Simulation summary

TM run on Ga5N2P2As [R3m] finished: density of states N(E) averaged over approximately E_F ± 0.2 eV = 0.055 states/eV per atom
DFT-PBEsol run on WRu3 [P6_3/mmc], constrained to the TaRu3 lattice finished: density of states N(E) averaged over approximately E_F ± 0.2 eV = 1.045 states/eV per atom
DFT-HSE06 run on Sc3Ag2Zn3 [P-62m] finished: density of states N(E) averaged over approximately E_F ± 0.2 eV = 0.655 states/eV per atom
DFT-HSE06 run on ScCoNiB2 [I-4m2] finished: density of states N(E) averaged over approximately E_F ± 0.2 eV = 0.245 states/eV per atom, Voigt–Reuss–Hill shear modulus = 160.1 GPa, Young's modulus E in the Hill approximation = 386.0 GPa, elastic stiffness c11 = 412.7 GPa, elastic stiffness c12 = 146.9 GPa, elastic stiffness c13 = 127.1 GPa